Al5CuLa3 (P-62m, hexagonal) by r²SCAN -> volume per atom 24.1 Å^3/atom
NbRe (Pm-3m, cubic) by GGA-PBE -> E_f -0.28 eV per atom